{"compound": "AgSb2", "space_group": "P21/c", "method": "HSE06 hybrid DFT", "calculated bandgap [eV]": 0.79}